With DFT-r2SCAN, we obtain for C36 TiCr2 (r²SCAN geometry) a G/A (ballistic) across (0001) of 0.416 ×10¹⁵ S/m², a G/A (ballistic) across (10-10) of 0.461 ×10¹⁵ S/m², a G/A (ballistic) across (11-20) of 0.464 ×10¹⁵ S/m² and a G/A (ballistic) across (10-11) of 0.466 ×10¹⁵ S/m².